| Formula | System | Theory | Remark | ΔE_B(O 1s, initial state) with respect to the pristine-film O average [eV] | O 1s binding energy shift without final-state effects, relative to the same atom in the absence of the defect [eV] |
|---|---|---|---|---|---|
| non-crystalline In-Zn oxide of metal composition In:Zn = 2:1 | O atom (bonded to 3 In and 1 Zn; 2.79 Å from the defect) at two interstitial H from a split H2 (charge 0; as one H on metal and a hydroxyl; the metals nearest to either H are Zn at 1.6 Å, Zn at 2.4 Å, In at 2.5 Å, Zn at 2.6 Å and In at 2.7 Å) | r2SCAN | not checked against measurements; a learned potential made the glass; with the core hole its sign may differ | -0.43 | -0.04 |
| amorphous In-Ga oxide (In:Ga = 1:1) | O atom (bonded to 3 In and 1 Ga; 3.46 Å from the defect) at interstitial H (charge +1; as a hydroxyl; nearest metals Ga at 2.4 Å, Ga at 2.5 Å, In at 2.6 Å, In at 2.6 Å and In at 2.7 Å) | r2SCAN | not checked against measurements; a learned potential made the glass; without the cell's charged background, about 0.2 eV higher per unit of positive charge; with the core hole its sign may differ | 0.04 | 0.58 |
| amorphous In-Ga-Zn oxide (In:Ga:Zn = 3:1:2) | O atom (bonded to 3 In and 1 Ga; 2.97 Å from the defect) at an O vacancy with one H 4.4 Å away (charge -1; as H on metal; the missing O was bonded to 3 In; the metals nearest to the vacant site are In at 1.5 Å, In at 2.2 Å, Ga at 2.5 Å, In at 2.7 Å and In at 3.5 Å) | r2SCAN | not checked against measurements; a learned potential made the glass; it may ionize in a larger cell; metals trap two of the electrons, and in HSE06 such forms are almost never as stable as charge +1; includes a lasting rearrangement of the glass; without the cell's charged background, about 0.2 eV higher per unit of positive charge; with the core hole its sign may differ | 0.31 | -0.14 |
| amorphous form of Ga2O3 | O atom (bonded to 3 Ga; 2.95 Å from the defect) at an O vacancy holding one H (charge +1; as H on metal; the missing O was bonded to 3 Ga; nearest metals Ga at 1.7 Å, Ga at 2.1 Å, Ga at 2.3 Å, Ga at 3.3 Å and Ga at 3.3 Å) | r2SCAN | not checked against measurements; a learned potential made the glass; without the cell's charged background, about 0.2 eV higher per unit of positive charge; with the core hole its sign may differ | 0.37 | -0.02 |